{"compound": "Al2SbAs", "space_group": "P-4m2", "system": "interstitial Mo, an ordered alloy", "method": "r2SCAN+rVV10 with HSE06 band edges", "remark": "a lower state may be missing; a further charge may be stable", "lowest thermodynamically stable charge state [e]": 0.00}
{"compound": "luzonite-type AlAs4Ga3", "system": "Ru at the Al position, alloy with ordered site occupancies", "method": "r2SCAN with HSE06 band edges", "remark": "a charge may not be stable", "lowest thermodynamically stable charge state [e]": -2}
{"compound": "MgSe2Zn", "space_group": "P-4m2, No. 115", "system": "interstitial As, alloy with ordered site occupancies", "method": "DD-RSH-CAM", "remark": "a lower state may be missing; this method missed its lab check", "lowest thermodynamically stable charge state [e]": -1}
{"compound": "Al7BN8", "space_group": "Cm, No. 8", "system": "Re at the B position, alloy with ordered site occupancies", "method": "DD-RSH-CAM", "remark": "a charge may not be stable; the carriers may be the host's own", "lowest thermodynamically stable charge state [e]": -4}
{"compound": "ferroelectric LiTaO3", "space_group": "R3c", "system": "P on Ta's site", "method": "DFT-HSE06", "lowest thermodynamically stable charge state [e]": -2}
{"compound": "Al3N4Y", "space_group": "Cm, No. 8", "system": "Re at the Al position, atomically ordered alloy, substitution at the 2a Wyckoff site, 4 neighbouring N atoms, average site–N distance 1.96 Å", "method": "r2SCAN with HSE06 band edges", "remark": "a charge may not be stable", "lowest thermodynamically stable charge state [e]": -2}
{"compound": "normal spinel Al2MgO4", "system": "vanadium at the Mg position", "method": "DFT-HSE06", "remark": "a charge may not be stable; this method missed its lab check", "lowest thermodynamically stable charge state [e]": -1}
{"compound": "YAG (Y3Al5O12)", "space_group": "Ia-3d", "system": "Cr on Al's site, on the 16a site with 6 O neighbours at a mean 1.92 Å", "method": "DFT-HSE06", "remark": "the carriers may be the host's own; a charge may not be stable; this method missed its lab check", "lowest thermodynamically stable charge state [e]": -1}
{"compound": "orthorhombic Sb2Se3", "space_group": "Pnma, No. 62", "system": "interstitial As", "method": "r2SCAN+rVV10 with HSE06 band edges", "remark": "a lower state may be missing; a charge may not be stable; a further charge may be stable", "lowest thermodynamically stable charge state [e]": -3}
{"compound": "Al7InN8", "space_group": "Cm, No. 8", "system": "Na at the Al position, atomically ordered alloy, substitution at the 2a Wyckoff site, 4 neighbouring N atoms, average site–N distance 1.91 Å", "method": "DD-RSH-CAM", "remark": "a further charge may be stable", "lowest thermodynamically stable charge state [e]": -2}
{"compound": "zircon-type O4SiZr", "system": "Ru at the Zr position", "method": "DFT-HSE06", "remark": "the carriers may be the host's own; a charge may not be stable", "lowest thermodynamically stable charge state [e]": -4}
{"compound": "2H-MoS2", "system": "interstitial C", "method": "DD-RSH-CAM", "remark": "a lower state may be missing; a charge may not be stable; this method missed its lab check", "lowest thermodynamically stable charge state [e]": -2}